Computed values

| Formula | Space group | Theory | Result |
|---|---|---|---|
| rhombohedral Bi$_{2}$Sn$_{4}$Sb | No. 166 | r2SCAN+rVV10 | absorptive part of the interband relative permittivity at 0.5 eV 141; absorptive part of the interband relative permittivity at 0.75 eV 215; absorptive part of the interband relative permittivity at 1 eV 113; absorptive part of the interband relative permittivity at 1.25 eV 67; absorptive part of the interband relative permittivity at 1.5 eV 41; absorptive part of the interband relative permittivity at 2 eV 15 |
| rhombohedral In$_{2}$Mg$_{15}$Ca$_{2}$ | No. 166 | r2SCAN | absorptive part of the interband relative permittivity at 0.5 eV 134; absorptive part of the interband relative permittivity at 0.75 eV 81; absorptive part of the interband relative permittivity at 1 eV 65; absorptive part of the interband relative permittivity at 1.25 eV 58; absorptive part of the interband relative permittivity at 1.5 eV 44; absorptive part of the interband relative permittivity at 2 eV 18 |
| rhombohedral Pd$_{2}$HfLa | No. 166 | r2SCAN | absorptive part of the interband relative permittivity at 3 eV 10; absorptive part of the interband relative permittivity at 5 eV 8.8 |
| orthorhombic In$_{3}$Rh$_{4}$Y$_{2}$ | No. 64 | r2SCAN | absorptive part of the interband relative permittivity at 0.5 eV 83; absorptive part of the interband relative permittivity at 0.75 eV 57; absorptive part of the interband relative permittivity at 1 eV 52; absorptive part of the interband relative permittivity at 1.25 eV 33; absorptive part of the interband relative permittivity at 1.5 eV 24; absorptive part of the interband relative permittivity at 2 eV 19 |
| tetragonal PtY$_{5}$S$_{4}$ | No. 139 | r2SCAN | absorptive part of the interband relative permittivity at 3 eV 3.6; absorptive part of the interband relative permittivity at 5 eV 4.7 |
| orthorhombic Cu$_{4}$BaAs$_{2}$ | No. 65 | r2SCAN | absorptive part of the interband relative permittivity at 0.5 eV 14; absorptive part of the interband relative permittivity at 0.75 eV 9.0; absorptive part of the interband relative permittivity at 1 eV 7.1; absorptive part of the interband relative permittivity at 1.25 eV 6.0; absorptive part of the interband relative permittivity at 1.5 eV 6.9; absorptive part of the interband relative permittivity at 2 eV 11 |
| CaRhAs | I4/mmm | r2SCAN | absorptive part of the interband relative permittivity at 0.5 eV 14; absorptive part of the interband relative permittivity at 0.75 eV 16; absorptive part of the interband relative permittivity at 1 eV 23; absorptive part of the interband relative permittivity at 1.25 eV 17; absorptive part of the interband relative permittivity at 1.5 eV 17; absorptive part of the interband relative permittivity at 2 eV 11 |
| monoclinic Ga$_{5}$Ir$_{2}$Sr$_{5}$ | No. 12 | r2SCAN | absorptive part of the interband relative permittivity at 0.5 eV 83; absorptive part of the interband relative permittivity at 0.75 eV 43; absorptive part of the interband relative permittivity at 1 eV 24; absorptive part of the interband relative permittivity at 1.25 eV 20; absorptive part of the interband relative permittivity at 1.5 eV 17; absorptive part of the interband relative permittivity at 2 eV 10 |
| Ho3Pt2Ga9 | Immm | r2SCAN | absorptive part of the interband relative permittivity at 3 eV 18; absorptive part of the interband relative permittivity at 5 eV 9.3 |
| rhombohedral RhNi$_{2}$Ba | No. 166 | r2SCAN | absorptive part of the interband relative permittivity at 3 eV 11; absorptive part of the interband relative permittivity at 5 eV 4.7 |
| rhombohedral MoTi$_{4}$C$_{5}$ | No. 166 | r2SCAN | absorptive part of the interband relative permittivity at 0.5 eV 30; absorptive part of the interband relative permittivity at 0.75 eV 60; absorptive part of the interband relative permittivity at 1 eV 39; absorptive part of the interband relative permittivity at 1.25 eV 24; absorptive part of the interband relative permittivity at 1.5 eV 16; absorptive part of the interband relative permittivity at 2 eV 14 |
| Ba2PtGaAl2 | P4mm | r2SCAN | absorptive part of the interband relative permittivity at 0.5 eV 43; absorptive part of the interband relative permittivity at 0.75 eV 27; absorptive part of the interband relative permittivity at 1 eV 20; absorptive part of the interband relative permittivity at 1.25 eV 24; absorptive part of the interband relative permittivity at 1.5 eV 25; absorptive part of the interband relative permittivity at 2 eV 17 |